crystal & symmetry & case & method & result \\
\hline
TiCs$_{2}$Cl$_{4}$ & Pnma & - & r2SCAN+U & ΔH$_{f}$ -2.05 eV/atom \\
L12 Pt$_{3}$Ti & Pm$\bar{3}$m & (111) facet, sites: 2 & RPA, on RPBE's structures & CO adsorption energy (RPA) -1.11 eV \\
TiNi3-type Pd$_{3}$Th & - & - & DFT-r2SCAN & shear modulus μ 53 GPa; Young's modulus 142 GPa \\
Zr$_{3}$CsN$_{4}$ & R$\bar{3}$m & - & r2SCAN+rVV10 & density 6.59 g cm⁻³; formation energy with respect to competing phases 26 meV per atom; E$_{coh}$ per atom 6.35 eV/atom; electronic density of states at the Fermi level N(E$_{F}$) 0.19 per eV per atom \\
Al$_{3}$Be$_{2}$As$_{3}$Te$_{2}$ & Imm2 & - & DFT-r2SCAN & theoretical direct band gap 2.07 eV \\
TiRhGdO$_{5}$ & Pbam & - & r2SCAN+U & shear modulus μ 69 GPa; Young's modulus 182 GPa \\
CsKIn2F6 & Pc & - & DFT-HSE06 & theoretical bandgap energy 4.73 eV \\
tin ditelluride & P$\bar{3}$m1 & (0001) facet & DFT-r2SCAN & workfunction 5.36 eV \\
CuPd$_{3}$ & I4/mmm & - & DFT-r2SCAN & ΔH$_{f}$ -0.06 eV/atom \\
gadolinium oxyhydride & Pnma & - & DFT-r2SCAN & density 7.33 g cm⁻³; formation energy with respect to competing phases -38 meV per atom; E$_{coh}$ per atom 5.47 eV/atom \\
ZrW2N4 & Pnnm & - & r2SCAN+rVV10 & bulk modulus B 278 GPa \\
MgCuCsTe$_{2}$ & I$\bar{4}$m2 & - & r2SCAN+rVV10 & ΔH$_{f}$ -0.90 eV/atom \\